Ba2Sr5Ca5 in C2/m was studied in r²SCAN, where its formation energy equals 0.03 eV/atom. Sb2OSe2 in C2/m was studied in r²SCAN+rVV10, where its formation energy equals -0.67 eV/atom. Within r²SCAN, Ti4GaC2 in No. 166 is found to have a formation energy of -0.73 eV/atom. Y4BSe3 in No. 65 was studied in r²SCAN, where its formation energy equals -1.71 eV/atom.